Calculated properties

The F-C pair (F_O–C_Al) in alpha-Al2O3 (R-3c) (defect charge +3, C1 point symmetry) was studied in PBEsol at r²SCAN's lattice, where its mean distance from C to 3 O neighbours (for the defect's C) equals 1.302 Å and its mean distance from F to 2 Al neighbours (for the defect's F) equals 1.874 Å.